DFT results

We ran DFT (PBEsol) on Ti8CuPdZn2 in I4/mmm and found that its E_form is -0.2 eV per atom.
We ran BEEF-vdW on orthorhombic copper magnesium chloride Cu2MgCl4 in Aem2, #39 (remark: doubtful: this method may have relaxed the cell to another structure than the given one) and found that its E_form is -1.1 eV per atom.
We ran HSE06 hybrid DFT on trigonal Na2Ta2Se3S in P3m1, #156 and found that its E_form is -1.1 eV per atom.
We ran r²SCAN+SOC on La6In2GaGe in F222 and found that its E_form is -0.6 eV per atom.
When tetragonal titanium germanide TiGe2 in I4/mmm, #139 is calculated with HSE06 hybrid DFT, the E_form is -0.2 eV per atom.
We ran RPA@r²SCAN on KHCl2 in R-3m and found that its E_form is -1.3 eV per atom.
When tetragonal Ce-Y-Au-In compound CeYAu4In2 in P4/mmm, #123 is calculated with DFT (PBEsol), the E_form is -0.7 eV per atom.
We ran HSE06 hybrid DFT on Ac2SeTeCl2 in P-3m1 and found that its E_form is -2.2 eV per atom.